Computed values

Calculations on the RP-type layered perovskite Sr$_{5}$Ti$_{4}$O$_{13}$ ((001) film at +0.5% biaxial strain, space group Cc, the ideal Ruddlesden-Popper cell's axes a ≤ b, single domain at 0 K and fixed strain) with DFT (PBEsol) (remark: the same calculation in r2SCAN+rVV10 missed its lab check; functionals disagree on whether it's polar; the cell is polar, so this may be a frozen ferroelectric's response) yield a permittivity between fields of ±1 MV/cm (normal to the film) of 47.0, a polarization induced by 1 MV/cm (normal to the film, in the stiffer sense) of 4.06 μC/cm² and an energy density stored at 1 MV/cm (normal to the film, in the stiffer sense) of 2.02 J/cm³.
With DFT (r2SCAN), we obtain for a Ga atom (bonded to 4 O; 3.62 Å from the defect) at interstitial H (charge -1; as a hydroxyl; nearest metals Zn at 2.7 Å, In at 2.7 Å, Ga at 3.0 Å, Ga at 3.1 Å and In at 3.2 Å) in low-density a-InGaZnO$_{4}$ (ρ = 5.24 g/cm³) (remark: such values missed their lab check; a learned potential made the glass; metals trap two of the electrons, and in HSE06 such forms are almost never as stable as charge +1; includes a lasting rearrangement of the glass) a quadrupole coupling C_Q of ⁷¹Ga of -8.3 MHz and a field-gradient asymmetry η of 0.64.
With optB88-vdW//rev-vdW-DF2, we obtain for atomic N adsorbed on Si-terminated CoSi2(111) precovered with 16.1 Si per nm² (1.12 nm² cell) (remark: the same calculation in rev-vdW-DF2 missed its lab check on clean surfaces; the surface itself rearranges) a formation energy (against NH3(g) and H2(g)) of 0.86 eV and a change in adsorption energy from the clean surface (positive if weaker) of -0.30 eV.
Calculations on the surface dissociation step CH$_{2}$C(N)NH$_{2}$* + * → CH$_{2}$C(N)NH* + H* on Ni/Si-terminated NiSi(111) with r2SCAN+rVV10//rev-vdW-DF2 (remark: the same calculation in rev-vdW-DF2 missed its lab check; the surface itself rearranges) yield an activation barrier from the adsorbed reactant of 1.05 eV.
Calculations on an O atom (bonded to 2 In and 2 Zn; 3.82 Å from the defect) at an O vacancy (charge +2; the missing O was bonded to 1 Ga and 2 Zn; nearest metals Zn at 2.4 Å, Zn at 2.5 Å, Ga at 2.7 Å, In at 2.9 Å and Ga at 3.4 Å) in amorphous In-Ga-Zn oxide (In:Ga:Zn = 5:1:3) with HSE06 on r2SCAN geometries (remark: such values missed their lab check; a learned potential made the glass; the sign means little, as η is near 1) yield a quadrupole coupling C_Q of ¹⁷O of -3.30 MHz.
Calculations on an O atom (bonded to 2 In and 1 Ga at 1.86 to 2.22 Å) in In-Ga-Zn oxide (amorphous, 3:1:2 metal atomic ratio) (quenched structure 2, no defects) with r2SCAN with semicore states (remark: such values missed their lab check; a learned potential made the glass) yield a quadrupole coupling C_Q of ¹⁷O of 4.50 MHz.
With HISS, we obtain for O interstitial in amorphous In-Ga-Zn-O (In:Ga:Zn = 1:4:1) (site relaxing to a peroxide at q = 0, d(O–Ga) = 1.96 Å and d(O–In) = 2.28 Å on the first O, d(O–Ga) = 1.97, 2.11 Å on the second) (remark: a learned potential made the glass; not checked against measurements, and a related check on crystals missed; one site in one model) a transition level below conduction band (0/-2) of 1.46 eV and a transition level above valence band (0/-2) of 2.35 eV.
With transition-state theory on r2SCAN+rVV10, we obtain for the reaction Hf(OtBu)4 → C16H35HfO4* + H* (by C-H scission; Hf(OtBu)4 = tetrakis(tert-butoxo)hafnium) at a full inhibitor layer of 3-hexyne (bound by hexyne → C6H9* + ½ H2; 3.2 per nm²) on clean (0001) surface of ruthenium (10 Pa gas pressure, 1.57 nm² cell) (remark: not checked against measurements; an unconfirmed saddle; the inhibitors move aside, over an unknown barrier; with estimated vibrations) a Arrhenius activation energy of the reaction from the adsorbed state (250 °C) of 2.16 eV, a log10 of the prefactor of the reaction from the adsorbed state in s⁻¹ (250 °C) of 11.4, a log10 of the rate constant of the reaction from the adsorbed state in s⁻¹ (250 °C) of -9.4, a log10 of the reverse rate constant in s⁻¹ (250 °C) of 4.0 and a log10 of the reaction probability per collision (250 °C) of -21.5.
With r2SCAN + defect scattering theory, we obtain for off-center P on V's site in VSi$_{2}$ (P6$_{2}$22, #180) (remark: not checked against measurements; only the initial slope, as a whole at.% may add far less) a residual resistivity in the dilute limit (averaged over directions) of 72.4 μΩ cm per at.%, a residual resistivity in the dilute limit (along a) of 92.2 μΩ cm per at.% and a residual resistivity in the dilute limit (along c) of 32.9 μΩ cm per at.%.
With PBEsol on rescaled r2SCAN geometries, we obtain for P trapped at a vacancy of Cu in CuAl2 (I4/mcm) (P next to 2 Cu and 8 Al) (remark: not checked against measurements) a binding energy of interstitial P to the vacancy (positive if they attract, without zero-point energy) of 1.49 eV and a binding energy of interstitial P to the vacancy (positive if they attract, with zero-point energy from r2SCAN) of 1.51 eV.
With DFT (r2SCAN), we obtain for a Te substitutional on O in baddeleyite (ZrO$_{2}$) (O site, CN = 4 (Zr), d$_{avg}$ = 2.21 Å, M = 0 μB (q = +6), 1 μB (q = +5)) (remark: it has rearranged away from the named sites; one charge is never the lowest (negative U); an unsure charge correction; one vibration describes it poorly; such barriers missed their lab check, and real ones can be far lower) a classical capture barrier from the configuration-coordinate curves (electron capture at charge +6) of 0.95 eV and a Marcus capture barrier (electron capture at charge +6) of 0.34 eV.
With non-spin-polarized r2SCAN+rVV10//rev-vdW-DF2 in VASP, we obtain for the reaction MoBr4* → MoBr3* + Br* on hexagonal MoSi2(10-11) (remark: the same calculation in rev-vdW-DF2 missed its lab check; these minima needn't be the lowest) a forward barrier from the local minimum just before the transition state of 0.139 eV and a reverse barrier from the local minimum just after the transition state of -0.020 eV.